Simulation summary

formula, symmetry, functional, average Bader charge of Na [e], average Bader charge of Ni [e], average Bader charge of P [e], average Bader charge of O [e], average Bader charge of N [e], average Bader charge of H [e]
NH₄NaNi₃(P₂O₇)₂·2H₂O, "C2/c, No. 15", r²SCAN+U, 0.89, 1.44, 3.87, -1.50, -1.18, 0.57